{"formula": "Ga₅N₃P₂", "sg": "R3m", "case": "(0001) plane strained biaxially by +3%", "xc": "r2SCAN", "average DOS within approximately ±0.2 eV of the Fermi level [states/eV per atom]": 0.040, "ΔE vs. the undeformed cell [meV per atom]": 20.61, "⟨σ∥⟩ (tension positive) [GPa]": 7.168}